DFT results

Compound, Theory, Remark, n-type barrier height [eV], p-type barrier height [eV]
HfPt3/β-Ga2O3 (100), r²SCAN with HSE06 band edges, this method failed its lab check, 0.85, 3.34